We ran r²SCAN on ScCu4P2 [R-3m] and found that its mean density of states in a window of roughly ±0.2 eV centred on EF is 0.172 states/eV per atom.
When the (110) surface of cubic GaCoRuTa [F-43m] (6.4 Å thick) is calculated with r²SCAN, the mean density of states in a window of roughly ±0.2 eV centred on EF is 0.525 states/eV per atom, the near-EF spin polarization is -15.06 % and the maximum spin magnetic moment on a single atom is 1.280 μB.
We ran HSE06 on CaF2-type Al2Pt and found that its mean density of states in a window of roughly ±0.2 eV centred on EF is 0.338 states/eV per atom and its average band velocity magnitude at EF is 11.65 10⁵ m/s.
We ran AM05 on TiHf2NbC4 [R3m] and found that its mean density of states in a window of roughly ±0.2 eV centred on EF is 0.241 states/eV per atom.